Calculations on interstitial phosphorus (P_i) in α-Al2O3 (defect charge of -1) with r2SCAN meta-GGA yield a smallest eigenvalue of the on-site force-constant matrix of P of 18.9 eV/Å², an on-site force constant of P along the intermediate principal axis of 37.0 eV/Å² and a P self-force constant along the stiffest principal axis of 42.7 eV/Å².